DFT results

monoclinic ZrO2, complex formed by nitrogen at the oxygen position and nitrogen at the oxygen position, charge +2, spin 1, on the O site with 3 Zr at a mean 2.09 Å and the O site with 3 Zr at a mean 2.09 Å, about C1 symmetry, nucleus: Zr with 5 O at 2.03 to 2.17 Å and 2 N at 2.23 to 2.38 Å, 2.23 Å from the atom with the most spin / DD-PBE0 on HSE06 geometries (remark: the ground state is unsure; the isotropic part is numerically unsure by about 3 MHz; the isotropic part lacks core polarization) / ⁹¹Zr isotropic hyperfine coupling constant 13.6 MHz